Formula & Space group & Functional & Nearest-neighbour bond length d(Fe–Pt) [Å] & Closest Nb–Nb contact distance [Å] \\
\hline
NbFe$_{2}$Pt$_{3}$ intermetallic & P4/mmm & r²SCAN & 2.68 & 2.77 \\